Calculated properties

a-SiO2 (4.1 OH/nm²), reaction Ru(tmm)(CO)3 → Ru(tmm)(CO)2* + CO (Ru(tmm)(CO)3 = tricarbonyl(trimethylenemethane)ruthenium) at a full inhibitor layer of (tert-butyl)(dimethylamino)dimethylsilane (bound by SiMe2(tBu)(NMe2) + H* → SiC6H15* + C2H7N; 2.1 per nm²), less one molecule per cell,, 1.45 nm² supercell, gas pressure 10 Pa
functional: transition-state theory on r2SCAN+rVV10
remark: not checked against measurements; one patch of a glass that a learned potential made; the slab has a lower form; with estimated vibrations
Arrhenius E_a of the reaction from the adsorbed state at 250 °C: 1.75 eV
log10 of the prefactor of the reaction from the adsorbed state in s⁻¹ at 250 °C: 11.9
log k (base 10, k in s⁻¹) for the surface reaction from the adsorbed state at 250 °C: -4.9
log10 of the back-reaction rate constant in s⁻¹ at 250 °C: 10.7
log10 of the reaction probability per surface collision at 250 °C: -17.2